Simulation summary

SiCl3N(C(CH3)(NCH3))(CH3)* → SiCl2N(C(CH3)(NCH3))(CH3)* + Cl* on the Ni/Si-terminated NiSi(111) surface
functional: rev-vdW-DF2
breaking Si-Cl bond distance at the TS: 2.15 Å
magnitude of the imaginary vibrational wavenumber at the saddle point, slab kept rigid: 99 cm-1
q_ads(TS), net Bader charge: -0.52 e
zero-point energy contribution to the forward activation barrier: -0.02 eV

the reaction SiCl2F* → SiClF* + Cl* on Si-terminated C49-TiSi2(021) (axes a < c < b)
functional: rev-vdW-DF2
remark: the barrier may be too low, as DFT didn't follow the whole path
breaking Si-Cl bond distance at the TS: 2.53 Å
magnitude of the imaginary vibrational wavenumber at the saddle point, slab kept rigid: 83 cm-1
q_ads(TS), net Bader charge: -0.73 e
zero-point energy contribution to the forward activation barrier: -0.03 eV

dissociation of Cl from adsorbed SiCl2OC(CH3)(CHC(CH3)(O)), leaving SiClOC(CH3)(CHC(CH3)(O))* with Cl* also adsorbed, on the Si-terminated (111) facet of CoSi2
functional: rev-vdW-DF2
breaking Si-Cl bond distance at the TS: 3.09 Å
magnitude of the imaginary vibrational wavenumber at the saddle point, slab kept rigid: 11 cm-1
q_ads(TS), net Bader charge: -1.68 e
zero-point energy contribution to the forward activation barrier: 0.00 eV

surface reaction cyclo[C(CH2CH3)(SiCl)CHCHCHCH]* → cyclo[C(CH2CH3)(Si)CHCHCHCH]* + Cl* over the Si-terminated (111) plane of NiSi2
functional: rev-vdW-DF2
breaking Si-Cl bond distance at the TS: 2.57 Å
magnitude of the imaginary vibrational wavenumber at the saddle point, slab kept rigid: 164 cm-1
q_ads(TS), net Bader charge: -0.40 e
zero-point energy contribution to the forward activation barrier: -0.04 eV

decomposition of SiHCl* into SiH* and Cl* over the Mo/Si-terminated (110) facet of MoSi2 in its tetragonal phase
functional: rev-vdW-DF2
breaking Si-Cl bond distance at the TS: 2.56 Å
magnitude of the imaginary vibrational wavenumber at the saddle point, slab kept rigid: 44 cm-1
q_ads(TS), net Bader charge: -0.61 e
zero-point energy contribution to the forward activation barrier: 0.01 eV

decomposition of adsorbed SiCl2N(C(CH3)(NCH(CH3)2))(CH(CH3)2) to adsorbed SiClN(C(CH3)(NCH(CH3)2))(CH(CH3)2) and an adsorbed chlorine atom on the Ni termination of δ-Ni2Si(100) (indexed with b < a < c)
functional: rev-vdW-DF2
remark: the barrier may be too low, as DFT didn't follow the whole path
breaking Si-Cl bond distance at the TS: 3.03 Å
magnitude of the imaginary vibrational wavenumber at the saddle point, slab kept rigid: 62 cm-1
q_ads(TS), net Bader charge: -0.19 e
zero-point energy contribution to the forward activation barrier: -0.03 eV

dissociation of adsorbed Si2Cl6 into SiCl2SiCl3* and Cl* on Si-terminated Mo3Si(110)
functional: rev-vdW-DF2
remark: DFT didn't follow the whole path
breaking Si-Cl bond distance at the TS: 2.13 Å
magnitude of the imaginary vibrational wavenumber at the saddle point, slab kept rigid: 36 cm-1
q_ads(TS), net Bader charge: -0.31 e
zero-point energy contribution to the forward activation barrier: -0.01 eV

scission of chemisorbed SiCl into Cl and Si adatoms on Si-terminated Mo5Si3(110)
functional: rev-vdW-DF2
remark: the saddle is mainly another motion than the bond's breaking
breaking Si-Cl bond distance at the TS: 2.17 Å
magnitude of the imaginary vibrational wavenumber at the saddle point, slab kept rigid: 37 cm-1
q_ads(TS), net Bader charge: -0.14 e
zero-point energy contribution to the forward activation barrier: -0.02 eV

the reaction SiCl2OCH3* → SiClOCH3* + Cl* on Si-terminated TaSi2(10-12)
functional: rev-vdW-DF2
remark: the surface itself rearranges
breaking Si-Cl bond distance at the TS: 2.58 Å
magnitude of the imaginary vibrational wavenumber at the saddle point, slab kept rigid: 68 cm-1
q_ads(TS), net Bader charge: -0.86 e
zero-point energy contribution to the forward activation barrier: 0.00 eV

the reaction SiCl3CH3* → SiCl2CH3* + Cl* on Co/Si-terminated CoSi(100)
functional: rev-vdW-DF2
remark: DFT didn't follow the whole path
breaking Si-Cl bond distance at the TS: 2.19 Å
magnitude of the imaginary vibrational wavenumber at the saddle point, slab kept rigid: 76 cm-1
q_ads(TS), net Bader charge: -0.16 e
zero-point energy contribution to the forward activation barrier: -0.03 eV